DFT results

crystal & space group & functional & density of states N(E) averaged over approximately E$_{F}$ ± 0.4 eV [states/eV per atom] \\
\hline
AgCu$_{7}$ & Fmmm, No. 69 & DFT (PBEsol) & 0.299 \\